Calculated properties

| Compound | Symmetry | Case | Functional | DOS within ~0.4 eV of EF [states/eV per atom] |
|---|---|---|---|---|
| La2AuAl7 | No. 99 | lead substitutional on aluminum (site 2 of 5), 1 in 28 | HSEsol | 0.331 |
| Pt5S2Se3Te5 | No. 156 | phosphorus substitutional on tellurium (site 4 of 5), 1 in 15 | HSE06+D3(BJ) | 0.198 |
| PtPd3Al3Ge | No. 146 | neutral oxygen interstitial defect, 32-atom cell | GGA-PBEsol | 0.193 |
| SrGa2Al | Pnma | - | WC | 0.326 |